compound; symmetry; case; theory; calculated smallest direct gap [eV]
trigonal ordered Ga0.5Al0.5N; P3m1; -; GW (G₀W₀@PBE); 4.157
rhombohedral MoSTe; R3m; (0001)-plane biaxial strain: +1.2%; HSEsol; 1.846